First-principles data

Formula	System	Theory	Remark	Result
α-cristobalite SiO$_2$(101) with a single-silanol surface concentration of 4.9 × 10¹⁴ cm⁻²	reaction O-In(acac)2* + H2O → O-In(OH)(acac)* + Hacac (co-reactant's ligand exchange; following O-H* + In(acac)3 → O-In(acac)2* + Hacac; the grafted In is bonded to one O and one OH of the surface), 1.63 nm² cell	transition-state theory on r2SCAN+rVV10	this method missed its lab check on barriers; a higher saddle may lie on the way; a lower path may exist; the products lie above the transition state	lg(k/s⁻¹) for passage over the barrier from the adsorbed state at 400 °C 5.8
one Cs atom on free-standing monolayer 1H-MoSe2 with two neighbouring empty Se columns	at the transition state for passing through	r2SCAN+rVV10	-	ΔE$_{def}$(sheet) 1.31 eV